α-cristobalite SiO2(101) with a single-silanol density of 4.9 nm⁻², band of the Si-O stretch of O bonded to Hf and Si (mixed with the Hf-O stretch of O bonded to Hf and Si; motion of the slab's own bonds; one mode per cell) at the reacting site after the step O-HfCl3* + H2S → O-HfCl2(SH)* + HCl (earlier: HfCl4 binds at O-H and loses Cl as HCl), lateral cell size 1.6 nm² / r²SCAN+rVV10 (remark: such values missed their lab check in r2SCAN+rVV10; the product may have lower forms) / ν̃_harm 1030 cm⁻¹ / harmonic frequency with H replaced by D 1032 cm⁻¹
diamond cubic Si (space group Fd-3m), Pt on Si's site next to interstitial C, charge +1, Cs symmetry, local vibrational mode: the 2nd highest of 2 / HSE06 at r²SCAN's lattice / vibrational wavenumber in the harmonic approximation using a cell with 64 sites and a single k point 696 cm⁻¹